DFT results

r2SCAN gives the (10-10) surface of SrGe4O9 (space group P321) a surface formation energy of 1.15 J/m2.